1. Zr2Si3C5 (Imm2): MVS calculated energy band gap 0.00 eV